Calculated properties

Crystal; Space group; System; Functional; Remark; Result
α-aluminium oxide; -; Y_Al–Zr_Al pair, in its lowest form at each charge; r2SCAN; not checked against measurements; "relaxation volume for q = +1, E_F at the VBM 23.7 Å³; relaxation volume for q = +1, E_F at the CBM 31.7 Å³; sensitivity of the defect formation energy to biaxial tensile strain in the (001) plane, charge state +1, electron chemical potential at the VBM -667 meV/%; strain derivative of the defect formation energy under uniaxial tension along [100], charge state +1, Fermi level at the VBM -235 meV/%"
wurtzite ZnO; P63mc; Cd on Zn's site, in its lowest form at each charge; r2SCAN; not checked against measurements; "defect relaxation volume for q = 0 7.5 Å³; strain derivative of the formation energy in charge state 0 under tensile biaxial strain in the (001) plane -75 meV/%; strain coefficient of the formation energy for uniaxial stress along [100], tension positive, charge state q = 0 -20 meV/%"
HfZrO4 (hafnium zirconate); Pc, monoclinic; La_Zr–Sr_Hf pair, an ordered alloy, in its lowest form at each charge; r2SCAN; "the pair may not be bound; not checked against measurements"; "relaxation volume for q = -3, E_F at the VBM 30.3 Å³; relaxation volume for q = -3, E_F at the CBM 24.1 Å³; sensitivity of the defect formation energy to biaxial tensile strain in the (001) plane, charge state -3, electron chemical potential at the VBM -489 meV/%; strain derivative of the defect formation energy under uniaxial tension along [100], charge state -3, Fermi level at the VBM -79 meV/%"
alpha-quartz silicon dioxide; -; Ge_Si–N_O pair, in its lowest form at each charge; HSE06; not checked against measurements; "relaxation volume for q = +1, E_F at the VBM 4.0 Å³; relaxation volume for q = +1, E_F at the CBM 20.9 Å³"
rock salt zirconium mononitride; Fm-3m, cubic; Cu_Zr–V_Zr pair, in the lowest form on its migration path; RPBE; not checked against measurements; relaxation volume ΔV_rel -0.6 Å³
monoclinic hafnium dioxide; -; Nb_Hf center, in its lowest form at each charge; DD-r2SCAN; not checked against measurements; "relaxation volume for q = -1, E_F at the VBM 3.4 Å³; relaxation volume for q = -1, E_F at the CBM 2.2 Å³"
zinc blende SiGe; -; Nb_Si center, an ordered alloy, in its lowest form at each charge; DD-r2SCAN; not checked against measurements; "relaxation volume for q = +1, E_F at the VBM 2.5 Å³; relaxation volume for q = +1, E_F at the CBM -0.2 Å³; sensitivity of the defect formation energy to biaxial tensile strain in the (001) plane, charge state +1, electron chemical potential at the VBM -17 meV/%; strain derivative of the defect formation energy for uniaxial stress along [110] (tensile strain positive), charge state +1, E_F at the VBM, minimum over defect orientations -63 meV/%; formation energy change per unit tensile strain under [110] uniaxial stress, highest value over orientations, q = +1, E_F at the valence band maximum 46 meV/%"
monoclinic ZrO2; P21/c; Ti on Zr's site next to Y on Zr's site, in its lowest form at each charge; HSE06; not checked against measurements; "relaxation volume for q = -1, E_F at the VBM 2.1 Å³; relaxation volume for q = -1, E_F at the CBM 2.7 Å³; sensitivity of the defect formation energy to biaxial tensile strain in the (001) plane, charge state -1, electron chemical potential at the VBM -20 meV/%; strain derivative of the defect formation energy under uniaxial tension along [100], charge state -1, Fermi level at the VBM -42 meV/%"
bixbyite yttrium(III) oxide; -; vanadium dopant on an Y site, in its lowest form at each charge; r2SCAN; not checked against measurements; "relaxation volume for q = +1, E_F at the VBM -14.4 Å³; relaxation volume for q = +1, E_F at the CBM -10.1 Å³"
diamond cubic elemental silicon; Fd-3m, cubic; Pt_Si–Te_Si pair, in its lowest form at each charge; HSE06; the spin is unsure; "defect relaxation volume for q = 0 10.8 Å³; biaxial strain coefficient of the defect formation energy ((001) plane, tensile positive), lowest value over all orientations, charge state 0 -178 meV/%; largest (most positive or least negative) strain derivative of the formation energy among defect orientations, (001) biaxial tension, q = 0 -36 meV/%; strain sensitivity of the defect formation energy under [110] uniaxial tensile stress, signed minimum over orientations (q = 0) -110 meV/%; highest slope of formation energy vs. tensile strain among defect orientations, uniaxial stress along [110], charge 0 37 meV/%"
rhombohedral lanthanum aluminum oxide; R-3c, rhombohedral; Mg_Al–N_O pair, in its lowest form at each charge; r2SCAN; "rough, as the host's stress is far from linear; not checked against measurements"; "relaxation volume for q = +4, E_F at the VBM 20.6 Å³; relaxation volume for q = +4, E_F at the CBM 16.8 Å³; sensitivity of the defect formation energy to biaxial tensile strain in the (001) plane, charge state +4, electron chemical potential at the VBM -279 meV/%; strain derivative of the defect formation energy for uniaxial stress along [100] (tensile strain positive), charge state +4, E_F at the VBM, minimum over defect orientations -173 meV/%; formation energy change per unit tensile strain under [100] uniaxial stress, highest value over orientations, q = +4, E_F at the valence band maximum 122 meV/%"
BN; F-43m; C on B's site next to O on N's site, in its lowest form at each charge; DD-r2SCAN; not checked against measurements; "relaxation volume for q = -1, E_F at the VBM 6.1 Å³; relaxation volume for q = -1, E_F at the CBM 5.5 Å³; biaxial strain coefficient of the defect formation energy ((001) plane, tensile positive), lowest value over all orientations, charge state -1, Fermi energy at the valence-band edge -351 meV/%; biaxial strain coefficient of the defect formation energy ((001) plane, tensile positive), highest value over all orientations, charge state -1, Fermi energy at the valence-band edge -30 meV/%; strain derivative of the defect formation energy for uniaxial stress along [110] (tensile strain positive), charge state -1, E_F at the VBM, minimum over defect orientations -251 meV/%; formation energy change per unit tensile strain under [110] uniaxial stress, highest value over orientations, q = -1, E_F at the valence band maximum 74 meV/%"
wurtzite gallium(III) nitride; P63mc, hexagonal; Be_Ga–Si_Ga pair, in its lowest form at each charge; DD-r2SCAN; not checked against measurements; "defect relaxation volume for q = 0 -11.9 Å³; strain derivative of the formation energy in charge state 0 under tensile biaxial strain in the (001) plane 255 meV/%; strain sensitivity of the defect formation energy under [100] uniaxial tensile stress, signed minimum over orientations (q = 0) 82 meV/%; highest slope of formation energy vs. tensile strain among defect orientations, uniaxial stress along [100], charge 0 87 meV/%"
ReAl6; Cmcm, orthorhombic; C_i–V_Al pair, vacancy on the 8f Al site; r2SCAN; -; "Ω_rel (supercell size: 224 sites) 0.1 Å³; nearest defect atom–Re distance 1.94 angstrom; d(C–vac) 1.53 angstrom"
rutile germanium oxide; P42/mnm, tetragonal; Fe_i center, in the lowest form on its migration path; r2SCAN; not checked against measurements; "relaxation volume for q = +2, E_F at the VBM 14.0 Å³; relaxation volume for q = +2, E_F at the CBM 30.5 Å³"
4H-carborundum; P63mc, hexagonal; Be_Si–S_C pair, in its lowest form at each charge; HSEsol; not checked against measurements; "defect relaxation volume for q = 0 6.4 Å³; strain derivative of the formation energy in charge state 0 under tensile biaxial strain in the (001) plane -170 meV/%; strain sensitivity of the defect formation energy under [100] uniaxial tensile stress, signed minimum over orientations (q = 0) -71 meV/%; highest slope of formation energy vs. tensile strain among defect orientations, uniaxial stress along [100], charge 0 -64 meV/%"
cubic indium(III) phosphide; F-43m, cubic; Se_P center, in its lowest form at each charge; HSE06; -; "relaxation volume for q = +1, E_F at the VBM 8.7 Å³; relaxation volume for q = +1, E_F at the CBM 22.9 Å³; sensitivity of the defect formation energy to biaxial tensile strain in the (001) plane, charge state +1, electron chemical potential at the VBM -35 meV/%; strain derivative of the defect formation energy under uniaxial tension along [110], charge state +1, Fermi level at the VBM -17 meV/%"
ZrB2 (zirconium boride); P6/mmm, hexagonal; Cl_i center, most stable site, Cl next to 2 B; r2SCAN; rough, from a coarse k-mesh; relaxation volume ΔV_rel 24.0 Å³
tetragonal rutile stannic oxide; -; Au_i center, in the lowest form on its migration path; HSE06; not checked against measurements; "relaxation volume for q = +3, E_F at the VBM 17.5 Å³; relaxation volume for q = +3, E_F at the CBM 43.9 Å³"
CaAl2; Fd-3m, cubic; N_i–V_Al pair, in a hole beside the vacant site; r2SCAN; "another form may be the real one; another form has nearly the same energy"; "Ω_rel (supercell size: 192 sites) 5.0 Å³; nearest defect atom–Al distance 1.87 angstrom; d(N–vac) 3.31 angstrom; QTAIM charge of the N defect atom -2.57 e"
hexagonal La2O3; P-3m1; Hf on La's site next to Hf on La's site, in its lowest form at each charge; HSEsol; not checked against measurements; "defect relaxation volume for q = 0 -5.4 Å³; strain derivative of the formation energy in charge state 0 under tensile biaxial strain in the (001) plane 231 meV/%; strain sensitivity of the defect formation energy under [100] uniaxial tensile stress, signed minimum over orientations (q = 0) -43 meV/%; highest slope of formation energy vs. tensile strain among defect orientations, uniaxial stress along [100], charge 0 91 meV/%"
β-trisilicon tetranitride; P63/m, hexagonal; B_Si–Ti_Si pair, in its lowest form at each charge; DD-r2SCAN; "the pair may not be bound; not checked against measurements"; "relaxation volume for q = -2, E_F at the VBM 3.0 Å³; relaxation volume for q = -2, E_F at the CBM -1.5 Å³"
MgO (magnesia); Fm-3m, cubic; Ti_Mg–H_i pair, in its lowest form at each charge; r2SCAN; not checked against measurements; "relaxation volume for q = +1, E_F at the VBM 5.8 Å³; relaxation volume for q = +1, E_F at the CBM 15.6 Å³; sensitivity of the defect formation energy to biaxial tensile strain in the (001) plane, charge state +1, electron chemical potential at the VBM -84 meV/%; strain derivative of the defect formation energy for uniaxial stress along [110] (tensile strain positive), charge state +1, E_F at the VBM, minimum over defect orientations -55 meV/%; formation energy change per unit tensile strain under [110] uniaxial stress, highest value over orientations, q = +1, E_F at the valence band maximum -25 meV/%"
bixbyite indium sesquioxide; -; Ga_In–F_i pair, in its lowest form at each charge; HSE06; not checked against measurements; "relaxation volume for q = -1, E_F at the VBM -1.4 Å³; relaxation volume for q = -1, E_F at the CBM -7.4 Å³; biaxial strain coefficient of the defect formation energy ((001) plane, tensile positive), lowest value over all orientations, charge state -1, Fermi energy at the valence-band edge 11 meV/%; biaxial strain coefficient of the defect formation energy ((001) plane, tensile positive), highest value over all orientations, charge state -1, Fermi energy at the valence-band edge 22 meV/%; strain derivative of the defect formation energy for uniaxial stress along [110] (tensile strain positive), charge state -1, E_F at the VBM, minimum over defect orientations -30 meV/%; formation energy change per unit tensile strain under [110] uniaxial stress, highest value over orientations, q = -1, E_F at the valence band maximum 38 meV/%"
β-Ga2O3; C2/m; Fe on Ga's site next to Sn on Ga's site, in its lowest form at each charge; DD-r2SCAN; not checked against measurements; defect relaxation volume for q = 0 10.6 Å³
ZnTe; F-43m; N on Te's site next to a vacancy of Te, in its lowest form at each charge; r2SCAN; not checked against measurements; "relaxation volume for q = +1, E_F at the VBM -22.3 Å³; relaxation volume for q = +1, E_F at the CBM -6.1 Å³; biaxial strain coefficient of the defect formation energy ((001) plane, tensile positive), lowest value over all orientations, charge state +1, Fermi energy at the valence-band edge 28 meV/%; biaxial strain coefficient of the defect formation energy ((001) plane, tensile positive), highest value over all orientations, charge state +1, Fermi energy at the valence-band edge 81 meV/%; strain derivative of the defect formation energy for uniaxial stress along [110] (tensile strain positive), charge state +1, E_F at the VBM, minimum over defect orientations -7 meV/%; formation energy change per unit tensile strain under [110] uniaxial stress, highest value over orientations, q = +1, E_F at the valence band maximum 44 meV/%"
RhSi; Pnma; S migration by the interstitial mechanism, on the way S takes a site of Si and pushes that atom out, at the highest saddle for diffusion along [010], S next to 3 Si and 4 Rh, host Si displaced off the lattice sites; r2SCAN; rough, from a coarse k-mesh; relaxation volume ΔV_rel 20.7 Å³
B3 aluminium arsenide; -; C_As–Te_As pair, in its lowest form at each charge; DD-r2SCAN; not checked against measurements; "defect relaxation volume for q = 0 -18.0 Å³; biaxial strain coefficient of the defect formation energy ((001) plane, tensile positive), lowest value over all orientations, charge state 0 83 meV/%; largest (most positive or least negative) strain derivative of the formation energy among defect orientations, (001) biaxial tension, q = 0 96 meV/%; strain sensitivity of the defect formation energy under [110] uniaxial tensile stress, signed minimum over orientations (q = 0) 33 meV/%; highest slope of formation energy vs. tensile strain among defect orientations, uniaxial stress along [110], charge 0 48 meV/%"
TiSi2; Fddd; interstitial B next to a vacancy of Ti, in a hole beside the vacant site, with a the shortest axis and c the longest; r2SCAN; another form has nearly the same energy; "Ω_rel (supercell size: 192 sites) 2.4 Å³; nearest defect atom–Si distance 1.96 angstrom; d(B–vac) 2.77 angstrom; QTAIM charge of the B defect atom -2.36 e"
C (carbon); Fd-3m, cubic; Al_C–Al_C pair, in its lowest form at each charge; r2SCAN; the pair may not be bound; "relaxation volume for q = -1, E_F at the VBM 18.1 Å³; relaxation volume for q = -1, E_F at the CBM 17.3 Å³; biaxial strain coefficient of the defect formation energy ((001) plane, tensile positive), lowest value over all orientations, charge state -1, Fermi energy at the valence-band edge -965 meV/%; biaxial strain coefficient of the defect formation energy ((001) plane, tensile positive), highest value over all orientations, charge state -1, Fermi energy at the valence-band edge -801 meV/%; strain derivative of the defect formation energy for uniaxial stress along [110] (tensile strain positive), charge state -1, E_F at the VBM, minimum over defect orientations -497 meV/%; formation energy change per unit tensile strain under [110] uniaxial stress, highest value over orientations, q = -1, E_F at the valence band maximum -294 meV/%"
zinc blende gallium(III) phosphide; F-43m, cubic; Cd_Ga–V_P pair, in its lowest form at each charge; HSE06; "the spin is unsure; not checked against measurements"; "relaxation volume for q = -2, E_F at the VBM -13.5 Å³; relaxation volume for q = -2, E_F at the CBM -7.1 Å³; biaxial strain coefficient of the defect formation energy ((001) plane, tensile positive), lowest value over all orientations, charge state -2, Fermi energy at the valence-band edge 9 meV/%; biaxial strain coefficient of the defect formation energy ((001) plane, tensile positive), highest value over all orientations, charge state -2, Fermi energy at the valence-band edge 236 meV/%; strain derivative of the defect formation energy for uniaxial stress along [110] (tensile strain positive), charge state -2, E_F at the VBM, minimum over defect orientations -25 meV/%; formation energy change per unit tensile strain under [110] uniaxial stress, highest value over orientations, q = -2, E_F at the valence band maximum 131 meV/%"
wurtzite beryllia; -; Pt_i center, in the lowest form on its migration path; r2SCAN; "a rival form or path lies close; not checked against measurements"; defect relaxation volume for q = 0 25.8 Å³